cubic potassium beryllium fluoride (K3BeF5) [Fm-3m] by r2SCAN+rVV10 => density 2.43 g/cm³, energy above competing phases 62 meV/atom, cohesive energy 4.45 eV/atom
orthorhombic Y-Fe-Co compound YFe6Co6 [Immm] by GGA-PBE => volume 12.6 Å³/atom
orthorhombic BiSBr (bismuth sulfide bromide) [Pnma] by HSE06+D3 => magnetic moment 0.00 μB/atom
monoclinic Cs3PO4 (caesium phosphate) [P21/m] by r2SCAN meta-GGA => density 4.68 g/cm³, energy above competing phases -174 meV/atom, cohesive energy 4.44 eV/atom
rhombohedral RbLa(CO3)2 [R-3m] by r2SCAN meta-GGA => shear modulus 12 GPa, Young's modulus 32 GPa
Al3NSO6 [R3m] by r2SCAN meta-GGA => density 3.31 g/cm³, energy above competing phases 146 meV/atom, cohesive energy 5.61 eV/atom
triclinic Sr2PO3F3 [P1] by r2SCAN meta-GGA => formation energy -3.47 eV/atom
orthorhombic thallium silver copper telluride (Tl2AgCuTe2) [Pmn21] by r2SCAN meta-GGA => calculated least direct gap 0.58 eV
triclinic RbSbOF4 [P-1] by r2SCAN meta-GGA => density 4.35 g/cm³, cohesive energy 3.93 eV/atom
hexagonal Ba3Fe2TeO9 [P63/mmc] by r2SCAN+U => lead of the lowest order, collinear or not, over parallel spins 23 meV per magnetic atom
rhombohedral PuS (plutonium monosulfide) [R-3m] by r2SCAN meta-GGA => largest atomic moment 4.88 μB, magnetisation 0.00 T, size of the spin polarisation at Fermi level 0.0 %, lead of parallel spins over the best other order -137.3 meV per magnetic atom
cubic lithium aluminum silicide (Li8Al3Si5) [P-43m] by GGA-PBE => density 1.90 g/cm³, energy above competing phases 208 meV/atom, cohesive energy 2.91 eV/atom, states at Fermi level 0.55 per eV per atom
breathing pyrochlore LiGaCr4O8 by r2SCAN+U => calculated band gap 2.94 eV
cubic barium tin technetium oxide (Ba2SnTcO6) [Fm-3m] by r2SCAN meta-GGA => density 7.12 g/cm³, energy above competing phases 36 meV/atom, cohesive energy 5.47 eV/atom
monoclinic silver gold selenide (AgAuSe2) [C2/m] by HSE06 hybrid DFT => calculated band gap 0.00 eV
triclinic rubidium thallium oxide (Rb5TlO4) [P-1] by r2SCAN meta-GGA (remark: the crystal is unstable) => energy to give off O2 4.36 eV per molecule
hexagonal lithium magnesium phosphide (LiMgP) [P63mc] by r2SCAN meta-GGA => volume 18.1 Å³/atom
orthorhombic cesium potassium nickel phosphide (CsKNiP2) [Cmcm] by r2SCAN meta-GGA => density 3.67 g/cm³, energy above competing phases -17 meV/atom, cohesive energy 3.20 eV/atom
orthorhombic calcium niobium nickel antimonide (Ca2NbNi3Sb3) [Imm2] by GGA-PBE => calculated least direct gap 0.62 eV
rhombohedral La2CI2 [R-3m] by r2SCAN+D4 => volume 32.0 Å³/atom
triclinic Ca-Ir-Cd compound Ca5IrCd4 [P-1] by r2SCAN meta-GGA => formation energy -0.35 eV/atom
orthorhombic lithium manganese iron fluoride (Li3MnFe2F12) [P21212] by a test of r2SCAN+U's magnetic order (no splitting calculated) => mean altermagnetic splitting in HSE06 0.000 eV
monoclinic NaCu(CN)2 [C2/m] by r2SCAN meta-GGA => formation energy -0.06 eV/atom
tetradymite-type Bi2Te2Se by r2SCAN+D4 => density 7.48 g/cm³, energy above competing phases -12 meV/atom [experiment: density 7.5 g/cm³ (kawazulite)]